DFT results

## pristine Au(111), ordered monolayer of the thiol C11H24OS (R-SH → RS* + ½ H2, R = 11-hydroxyundecyl), 5.49 molecules/nm², 2 per cell
rev-vdW-DF2 results
remark: this kind of calculation missed its lab check; without the metal adatoms that real thiolates bind; without the herringbone reconstruction
d_SAM (top uncoated-surface atom to top adsorbate atom, excl. H): 15.9 angstrom